Simulation summary

Calculations on orthorhombic Ti5NbC2As2 (space group Amm2) with r2SCAN yield a density of states within about 0.2 eV of the Fermi level of 0.399 states/eV per atom. Calculations on cubic intermetallic Ni3Sn (space group Pm-3m) (at the lattice parameters of Ni3Fe) with BLYP yield a density of states within about 0.2 eV of the Fermi level of 0.528 states/eV per atom, a mean Fermi velocity of 1.916 10⁵ m/s and a largest spin moment on one atom of 0.000 μB. Calculations on Ta3Zr2CN4 (space group P3m1) with HSE06 yield a density of states within about 0.2 eV of the Fermi level of 0.403 states/eV per atom. Calculations on tetragonal intermetallic RuPt2Ni2Ga5 (space group P4mm) with r2SCAN yield a density of states within about 0.2 eV of the Fermi level of 0.376 states/eV per atom. Calculations on rhombohedral intermetallic AgCu3Al3 (space group R3m) with WC yield a density of states within about 0.2 eV of the Fermi level of 0.301 states/eV per atom. Calculations on orthorhombic intermetallic Rh5Al3 (space group Cmmm) ((001) biaxial strain, ε = +1%) with SCAN+rVV10 yield a density of states within about 0.2 eV of the Fermi level of 0.518 states/eV per atom. With PBEsol+SOC, we obtain for hexagonal intermetallic UNiGa (space group P-62m) a density of states within about 0.2 eV of the Fermi level of 1.784 states/eV per atom, a largest spin moment on one atom of 1.476 μB and a largest orbital moment on one atom, in size of 1.457 μB. With rVV10, we obtain for tetragonal intermetallic InSn3 (space group I-42d) (remark: doubtful: the k-mesh, or the interpolation on it, may be too coarse) a density of states within about 0.2 eV of the Fermi level of 0.508 states/eV per atom. With TM, we obtain for tetragonal intermetallic Ti4FePd3 (space group P4/mmm) a density of states within about 0.2 eV of the Fermi level of 1.008 states/eV per atom. Calculations on V2Ni3 (space group Cmcm) with PBEsol yield a density of states within about 0.2 eV of the Fermi level of 1.107 states/eV per atom, a spin polarisation near the Fermi level of -6.43 %, a shear modulus (Hill average) of 78.48 GPa, a Young's modulus (Hill average) of 210.2 GPa, a largest spin moment on one atom of 0.434 μB and a Poisson's ratio (Hill average) of 0.339. With r2SCAN, we obtain for orthorhombic intermetallic Ba2PtPdSn4 (space group Amm2) a density of states within about 0.2 eV of the Fermi level of 0.354 states/eV per atom. Calculations on tetragonal intermetallic NbW2Re4 (space group I4mm) with r2SCAN+rVV10 yield a density of states within about 0.2 eV of the Fermi level of 0.766 states/eV per atom. With HSE06, we obtain for hexagonal intermetallic MoPt3 (space group P63/mmc) a density of states within about 0.2 eV of the Fermi level of 0.511 states/eV per atom, a shear modulus (Hill average) of 113.0 GPa, a Young's modulus (Hill average) of 300.8 GPa, an energy relative to the Pmmn structure of 50.38 meV/atom, a Poisson's ratio (Hill average) of 0.331 and a longitudinal speed of sound in a polycrystal of 4.878 km/s. Calculations on Ir8Ni (space group I4/mmm) (at 5 GPa) with r2SCAN yield a density of states within about 0.2 eV of the Fermi level of 1.050 states/eV per atom. Calculations on cubic intermetallic MoMnFeZn (space group F-43m) (at the lattice parameters of MoMnFeAl) with TM yield a density of states within about 0.2 eV of the Fermi level of 0.891 states/eV per atom, a mean Fermi velocity of 1.715 10⁵ m/s, a spin polarisation near the Fermi level of -86.62 % and a largest spin moment on one atom of 0.979 μB. With r2SCAN-L, we obtain for tetragonal intermetallic MoPd8 (space group I4/mmm) ((001) biaxial strain, ε = -0.75%) (remark: doubtful: the average over energy may be far from the value at the Fermi level itself, and can even change the other way) a density of states within about 0.2 eV of the Fermi level of 0.855 states/eV per atom. Calculations on Sn3SSe2Te3 (space group P3m1) (on the lattice of Pt3SSe2Te3) with rev-vdW-DF2 (remark: doubtful) yield a density of states within about 0.2 eV of the Fermi level of 0.394 states/eV per atom. With r2SCAN, we obtain for HfPd4In3 (space group R-3m) a density of states within about 0.2 eV of the Fermi level of 0.456 states/eV per atom. Calculations on orthorhombic cobalt nickel boride (CoNiB2) (space group Pmc21) with PBEsol (remark: doubtful: the average over energy may be far from the value at the Fermi level itself, and can even change the other way) yield a density of states within about 0.2 eV of the Fermi level of 0.590 states/eV per atom. Calculations on Zr3Au2In (space group P4/mmm) (+2% uniaxial strain along [001]) with LDA+SOC yield a density of states within about 0.2 eV of the Fermi level of 0.887 states/eV per atom. Calculations on tetragonal tantalum ruthenium germanide (Ta5RuGe2) (space group P-4m2) with PBEsol yield a density of states within about 0.2 eV of the Fermi level of 0.424 states/eV per atom, a shear modulus (Hill average) of 108.7 GPa, a Young's modulus (Hill average) of 279.7 GPa, an elastic constant C11 of 387.9 GPa, an elastic constant C12 of 127.3 GPa and an elastic constant C13 of 121.4 GPa. With r2SCAN, we obtain for monoclinic B4N2PSb (space group Cm) a density of states within about 0.2 eV of the Fermi level of 0.133 states/eV per atom. With OFR2, we obtain for tetragonal intermetallic Cr2Rh3 (space group I4/mmm) a density of states within about 0.2 eV of the Fermi level of 0.980 states/eV per atom. Calculations on hexagonal intermetallic MnNi6Hg (space group P-6m2) with PBEsol yield a density of states within about 0.2 eV of the Fermi level of 1.118 states/eV per atom, a spin polarisation near the Fermi level of -47.60 % and a largest spin moment on one atom of 3.319 μB. Calculations on orthorhombic intermetallic Hf4TiAl3 (space group Fmmm) with r2SCAN+rVV10 yield a density of states within about 0.2 eV of the Fermi level of 0.940 states/eV per atom. Calculations on Sb3Se4 (space group R-3m) (-1.2% uniaxial strain along [11-20]) with vdW-DF yield a density of states within about 0.2 eV of the Fermi level of 0.436 states/eV per atom and a uniaxial stress, positive in tension of 0.323 GPa. With PBEsol, we obtain for tetragonal intermetallic UIn (space group P4/mmm) a density of states within about 0.2 eV of the Fermi level of 1.810 states/eV per atom, a mean Fermi velocity of 2.461 10⁵ m/s, a spin polarisation near the Fermi level of 35.13 %, a shear modulus (Hill average) of 59.22 GPa, a Young's modulus (Hill average) of 145.2 GPa and an elastic constant C11 of 155.4 GPa. Calculations on tetragonal yttrium nickel germanide (YNi2Ge2) (space group I4/mmm) with PBEsol yield a density of states within about 0.2 eV of the Fermi level of 0.667 states/eV per atom. With HSEsol, we obtain for tetragonal intermetallic CaNi2AlGa (space group I-4m2) a density of states within about 0.2 eV of the Fermi level of 0.414 states/eV per atom. With PBEsol, we obtain for Y6PdIn2 (space group P-62m) (+3.6% shear strain between [1-100] and [11-20]) a density of states within about 0.2 eV of the Fermi level of 1.477 states/eV per atom, an energy relative to the unstrained cell of 2.635 meV/atom and a shear stress of 0.875 GPa. With revTPSS, we obtain for tetragonal titanium ruthenium silicide (Ti2RuSi2) (space group P4/mbm) (-1.6% uniaxial strain parallel to [100]) a density of states within about 0.2 eV of the Fermi level of 0.577 states/eV per atom. Calculations on CaMgGa4 (space group P6/mmm) with vdW-DF-cx yield a density of states within about 0.2 eV of the Fermi level of 0.396 states/eV per atom.